Simulation summary

DFT-HSE06 gives Ti on Hf's site next to interstitial H in HfZrO4 in Pc (polar orthorhombic phase, Hf and Zr in alternate (001) planes, charge -3, spin 1, about C1 symmetry, nucleus: Ti with 7 O at 2.18 to 2.42 Å, part of the defect and with the most spin) (remark: transition-metal guests' couplings missed their lab check; much of the isotropic part may be the PAW potential's error; the orbital term is left out, and may be large) an isotropic hyperfine parameter a for ⁴⁷Ti of 41.4 MHz.

r2SCAN + a Boltzmann size-effect model predicts that CaAg2 in Imma ((101) top surface, current along [11-1], single crystal with fully diffuse surfaces) (remark: not checked against measurements; its bulk resistivity comes from a calculation that missed its lab check) has a resistivity of a 5 nm wide square wire at 295 K of 43.2 uOhm cm, a resistivity of a 10 nm wide square wire at 295 K of 25.7 uOhm cm and a resistivity of a 20 nm wide square wire at 295 K of 16.9 uOhm cm.

r2SCAN with half a core hole gives an O atom (neighbours In at 2.13 Å (which has 6 O), In at 2.13 Å (4 O), In at 2.17 Å (5 O), In at 2.39 Å (6 O); 2.36 Å from the defect) at an O vacancy (charge 0; the missing O was bonded to 3 In; nearest metals In at 1.6 Å, In at 2.0 Å, In at 2.1 Å, Zn at 3.6 Å and Zn at 3.6 Å) in amorphous In-Zn oxide (In:Zn = 2:1) (1 eV broadening, energy scale calibrated to ZnO's measured peak) (remark: not checked against measurements; a learned potential made the glass) a peak absorption cross section at the oxygen K edge (1st peak out of 2) of 0.99 Mb and a X-ray absorption cross-section σ at the 2nd of 2 O K-edge peaks of 0.96 Mb.

r2SCAN+rVV10 gives the band of the C-C stretch of CH bonded to two C and Hf (mixed with the rock of CH3 bonded to N; the lower in wavenumber of 2 such; one mode per cell) at the reacting site before the step O-Hf(C5H5)(NMe2)2* → O-HfH(C5H5)(NMe2)* + MeN=CH2 (earlier: HfCp(NMe2)3 binds at O-H and loses NMe2 as HNMe2) on α-cristobalite SiO2(101) slab bearing 4.9 single silanols (≡Si-OH) per square nanometer of surface (1.6 nm² cell) an average length of the bonds undergoing the stretching vibration of 1.416 Å, a k∥ (Cartesian, interatomic, along the bond) of 29.0 eV/Å² and a contrib. of named motion to band of 57 %.